First-principles data

Compound & Space group & Case & expt. & Method & Remark & Result \\
\hline
wurtzite CdTe & P63mc & (10-10) surface, 7.9 Å film & CdTe (phase not stated): ionisation energy 5.78 eV (photothreshold) & r²SCAN+rVV10 & - & valence band maximum below the vacuum level 5.57 eV \\
orthorhombic Ga2Zr5Sb & Fmmm, No. 69 & neutral Ga-site vacancy (VGa), supercell size: 32 atoms & - & HSE06 & - & DOS near EF (about ±0.4 eV) 0.807 states/eV per atom \\
monoclinic IrK2O4 & C2/m, No. 12 & - & - & r2SCAN & - & a 11.12 Å; unit cell dimension b 3.157 Å; unit-cell parameter c 6.600 Å; density 5.413 g/cm³; mean nearest-neighbour (NN) spacing 2.124 Å; β (conventional cell) 117.7 ° \\
tetragonal NiSr2H5(100) & I4mm, No. 107 & film 7.8 angstroms in thickness & - & PBEsol & - & DOS near EF (about ±0.2 eV) 0.293 states/eV per atom \\
cubic NiSeS(001) & P213, No. 198 & film 8.5 angstroms in thickness & - & PBEsol & - & DOS near EF (about ±0.2 eV) 0.628 states/eV per atom \\
hexagonal Bi2GaZr3Hf3 & P-62m, No. 189 & - & - & PET-OMAD-S (machine-learned potential) & - & volume per atom 21.8 Å³/atom \\
tetragonal HfTiCN & P4mm, No. 99 & O dopant on a C site (OC) (site 1 of 3), 1 out of 12 & - & r2SCAN & - & a 3.136 Å; unit-cell parameter c 13.42 Å; mean dopant-site bond length (CN = 6) 2.282 Å; volumetric strain based on volume per atom -0.247 % \\
orthorhombic AlGa2InAs4 & Pmm2, No. 25 & neutral Al-on-In antisite (AlIn), supercell size: 32 atoms & - & DD-r²SCANH & - & theoretical max. energy gap near EF 1.465 eV; theoretical occupied-unoccupied gap 1.465 eV \\
hexagonal NiCo5(10-10) & P-62m, No. 189 & film 14.8 angstroms in thickness & - & LDA & - & DOS near EF (about ±0.2 eV) 1.051 states/eV per atom; spin polarization around the Fermi energy -74.00 %; max. atomic spin moment ms 1.849 Bohr magnetons \\
SrPtZn & P63/mmc & (11-20) surface, 8.7 Å film & - & vdW-DF2 & doubtful: it includes the strain energy of another functional's geometry & surface energy σ 0.66 J m⁻² \\
tetragonal AuNi2Zr2 & P4/mbm, No. 127 & W dopant on a Zr site (WZr), 1 out of 12 & - & r2SCAN & - & DOS near EF (about ±0.4 eV) 0.667 states/eV per atom \\
tetragonal InPtY2(110) & P4/mmm, No. 123 & film 12.5 angstroms in thickness & - & r2SCAN & - & DOS near EF (about ±0.2 eV) 0.669 states/eV per atom \\
Ca2In3 & Fdd2 & Pb substituting for In (site 1 of 2), 1 in 18 & - & PET-MAD-S 1.6 (machine-learned potential) & - & substitution energy E_sub 0.04 eV \\
Zn5Cd3Hg2Se2Te8 & Pm & - & - & Stillinger-Weber (force field) & - & Hill-averaged shear modulus GH 20.82 GPa; E_Hill 54.97 GPa; highest zone-center phonon frequency of the computed cell 291.5 1/cm; ΔE_mix vs. R3m Cd4HgSeTe4 and R3m Zn4HgSeTe4 1.937 meV atom⁻¹; Hill-averaged Poisson ratio 0.321; aggregate compressional wave velocity VP 3.547 km/s \\
tetragonal Ag2Zr(100) & I4/mmm, No. 139 & film 3.5 angstroms in thickness & - & TM & doubtful: it includes the strain energy of another functional's geometry & surface energy σ 1.91 J m⁻² \\
VSnO2 & R-3m & (11-20) surface, 7.6 Å film & - & r2SCAN & - & mean nearest-neighbour (NN) spacing 1.988 Å; separation of the film's two opposite outermost atomic planes 6.439 Å; min. internuclear distance 1.800 Å \\